Within PET-OMat-S (machine-learned potential), CaAl2 (Fd-3m) (at the lattice parameters of BaAl2) (remark: without LO-TO splitting) is found to have an ω_max(Γ) of 223 cm-1.
Ti8C5 (R-3m) (P = 4 GPa) was studied in GGA-PBEsol, where its electronic density of states near the Fermi level (within about 0.4 eV) equals 0.496 states/eV per atom.
Within LDA, W3MoTe8 (Pm) is found to have an electronic density of states near the Fermi level (within about 0.4 eV) of 0.318 states/eV per atom.
Sn2CGe (R3m) was studied in PET-MAD-S 1.6 (machine-learned potential), where its G_Hill equals 37.25 GPa, its modulus of elasticity (Hill average) equals 95.36 GPa, its C11 equals 120.8 GPa, its C12 equals 39.94 GPa, its C13 equals 43.41 GPa and its C33 equals 161.8 GPa.
Within rigid-ion Morse (force field), BaSrTi2O6 (BST 50/50) (Fm-3m) ((001) biaxial strain, ε = -1.2%) is found to have a volume per atom of 12.3 A^3/atom.
Within GGA-PBEsol, Sc (scandium) (R-3m) ((0001) biaxial strain, ε = -1%) is found to have an out-of-plane strain normal to (0001) of 0.564 %.
CoNi3GeSi (P3m1) was studied in GGA-PBEsol, where its volume per atom equals 10.9 A^3/atom.
Within SevenNet-l3i5 (machine-learned potential), BaSrHfTiO6 (P42/mmc) is found to have a volume per atom of 13.6 A^3/atom.
BaHgF4 (R-3m) (at the lattice parameters of BaCdF4) was studied in GGA-PBEsol, where its computed direct band gap equals 2.441 eV.
Within GLLB-SC, GeSi2O6 (C2/c) (at the lattice parameters of SnSi2O6) is found to have a computed direct band gap of 5.515 eV.
Within GGA-PBEsol, ordered Ge0.5Si0.5O2 (P321) (P = 3 GPa) is found to have an electron band mass of 0.55 mₑ.
Rh2AgCu3 (Pm) was studied in revPBE, where its electronic density of states near the Fermi level (within about 0.2 eV) equals 0.828 states/eV per atom.